C (space group Fd-3m), S substitutional complexed with a S substitutional, charge +1, spin 1/2, about C2h symmetry, nucleus: C with 3 C at 1.47 to 1.55 Å and 1 S at 1.67 Å, 1.67 Å from the atom with the most spin, mean of 2 alike by DD-PBE0 on HSE06 geometries -> ¹³C Fermi contact term a -4.60 MHz, ¹³C anisotropic hyperfine parameter b (A∥ = a + 2b) -0.87 MHz, Voronoi spin population of the atom 0.004 electrons
3C-SiC, Si self-interstitial, 3C polytype, charge +3, spin 1/2, about C3v symmetry, nucleus: C with 4 Si at 1.87 to 1.89 Å, 6.45 Å from the atom with the most spin, mean of 6 alike by DD-PBE0 on HSE06 geometries (remark: the cell is far too small for this state) -> ¹³C Fermi contact term a 16.3 MHz, ¹³C anisotropic hyperfine parameter b (A∥ = a + 2b) -0.01 MHz, Voronoi spin population of the atom 0.003 electrons